| Crystal | Space group | Functional | Result |
|---|---|---|---|
| AmLi3P2 | P-3m1 | DFT (r2SCAN) | formation energy -1.0 eV/atom |
| Ca2Pd4ZnSb3 | P-4m2 | DFT (r2SCAN) | states at the Fermi level per eV per atom of its element (Ca 3d) 0.33; states at the Fermi level per eV per atom of its element (Pd 4d) 0.28; states at the Fermi level per eV per atom of its element (Zn 3d) 0.005; states at the Fermi level per eV per atom of its element (Sb 5s) 0.038; states at the Fermi level per eV per atom of its element (Sb 5p) 0.51 |
| Y3IrO | Cmcm | DFT (r2SCAN) | elastic constant (C11) 153 GPa; elastic constant (C12) 66.0 GPa; elastic constant (C13) 81.5 GPa; elastic constant (C22) 161 GPa; elastic constant (C23) 77.6 GPa; elastic constant (C33) 166 GPa |
| Rh2LiSi | Fm-3m | DFT (r2SCAN) | reflectance (450 nm) 48 %; reflectance (550 nm) 49 %; reflectance (633 nm) 51 %; reflectance (650 nm) 51 % |
| Mn5Nb4Ta | P4/mmm | DFT (r2SCAN) | electrons per atom (filled shells, Ta 5d) 4.0; band centre from the Fermi level (filled shells, Ta 5d) -2.86 eV; electrons per atom (filled shells, Nb 4d) 4.3; band centre from the Fermi level (filled shells, Nb 4d) -2.79 eV; electrons per atom (filled shells, Mn 3d) 5.9; band centre from the Fermi level (filled shells, Mn 3d) -1.91 eV |
| C12H24N6O6S4 | P-1 | r2SCAN+rVV10 | nearest neighbours (H–N) 1.02 Å; nearest neighbours (C–H) 1.08 Å; nearest neighbours (C–N) 1.33 Å; nearest neighbours (C–C) 1.36 Å; nearest neighbours (O–S) 1.47 Å; nearest neighbours (C–S) 1.73 Å |
| La4InTe2Se | P2/m | r2SCAN+rVV10 | resistivity times mean free path along worst axis 33.7 ×10⁻¹⁶ Ω m² |
| Ag2BiSbSe4 | I-4m2 | DFT (r2SCAN) | calculated band gap 0.0 eV |
| Al4NiNd | Cmcm | DFT (r2SCAN) | mean Bader charge (Nd) 1.23 e; mean Bader charge (Ni) -3.53 e; mean Bader charge (Al) 0.58 e |
| C10H6O2S2 | P2_1/c | r2SCAN+rVV10 | field gradient Vzz (O) -16.7 ×10²¹ V/m²; field gradient's asymmetry (O) 0.18; quadrupole coupling size (O) 10.3 MHz; highest NQR line (O) 3.08 MHz; field gradient Vzz (S) 15.8 ×10²¹ V/m²; field gradient's asymmetry (S) 0.34 |
| Pt2ZrMgSb2 | I-42d | DFT (r2SCAN) | quadrupole coupling size (Zr) 0.597 MHz; highest NQR line (Zr) 0.179 MHz; field gradient Vzz (Sb) -8.12 ×10²¹ V/m²; field gradient's asymmetry (Sb) 0.77; quadrupole coupling size (Sb) 107 MHz; highest NQR line (Sb) 29.3 MHz |
| TiZrS4 | C2/m | r2SCAN+rVV10 | elastic constant (C11) 43.1 GPa; elastic constant (C12) 11.2 GPa; elastic constant (C13) 32.0 GPa; elastic constant (C22) 148 GPa; elastic constant (C23) 27.9 GPa; elastic constant (C33) 101 GPa |
| Mn4Na3Te6 | C2/m | r2SCAN+rVV10 | largest spin moment within a sphere 4.20 μB; best other order less best altermagnet -68 meV per magnetic atom |
| Pd2PrGe | Pnma | DFT (r2SCAN) | field gradient Vzz (Pd) -6.98 ×10²¹ V/m²; field gradient's asymmetry (Pd) 0.74; quadrupole coupling size (Pd) 111 MHz; highest NQR line (Pd) 30.8 MHz; field gradient Vzz (Ge) 5.06 ×10²¹ V/m²; field gradient's asymmetry (Ge) 0.94 |
| Mn4La3SrO12 | Im-3m | r2SCAN+U | formation energy -2.9 eV/atom |
| Zn9Pd2La3 | Immm | DFT (r2SCAN) | width of hyperbolic range 0.00 eV; mean interband ε2 from 800 to 2500 nm 54 |
| sulfur dichloride (SCl2) | P2_12_12_1 | r2SCAN+rVV10 | bulk modulus 12 GPa |
| SnIn2CoO6 | R3 | r2SCAN+U | gap slope with pressure 7.5 meV/GPa; calculated gap slope with log volume -1.26 eV; calculated least direct gap slope with log volume -1.26 eV; log moment slope with log volume 0.01; hydrostatic bulk modulus 169 GPa |
| UInCaCl6 | P-31c | r2SCAN+U shifted to the HSE06 gap | refractive index at long wavelengths 1.78; electronic permittivity 3.16; refractive index at 589 nm 1.83; birefringence at long wavelengths 0.021; birefringence at 589 nm 0.024; Abbe number 16 |
| AlAg5Mg6 | Immm | DFT (r2SCAN) | reflectance (450 nm) 83 %; reflectance (550 nm) 81 %; reflectance (633 nm) 79 %; reflectance (650 nm) 78 % |
| InAgMg6 | P-6m2 | DFT (r2SCAN) | shear modulus 25.5 GPa; Young's modulus 65.1 GPa; Poisson ratio 0.28; density 3.65 g/cm³; hydrostatic bulk modulus 48.5 GPa; universal anisotropy index 0.05 |
| NH4Mg(HSO4)(SO4)·2H2O | P-1 | r2SCAN+rVV10 | mean electron effective mass 0.53 m_e |
| La2NiRh3Ge4 | P-4m2 | DFT (r2SCAN) | nearest neighbours (Ni–Ge) 2.48 Å; nearest neighbours (Rh–Ge) 2.48 Å; nearest neighbours (La–Rh) 3.27 Å |
| PdMg3Ca2 | R-3m | DFT (r2SCAN) | volume 25 Å³/atom |